First-principles data

At the RPA@r2SCAN level, BaSr3H6Br2 (Cm) shows a formation enthalpy of -1.16 eV atom⁻¹.